DFT results

SrScAgSSe2 (space group Cmcm), (110)-oriented surface, 7.7 Å slab / DFT-HSE06 / theoretical minimum direct energy gap: 2.720 eV